K2NiF4-type MgRb₂F₄ (I4/mmm), uniaxial strain ε = +2% along [100] | MACE-MPA-0 (machine-learned potential) (remark: without LO-TO splitting) | maximum zone-center phonon frequency (no LO-TO splitting): 410 cm-1
hexagonal MgSnSeTe (P6₃mc) | r2SCAN+rVV10 (remark: without LO-TO splitting) | maximum zone-center phonon frequency (no LO-TO splitting): 292 cm-1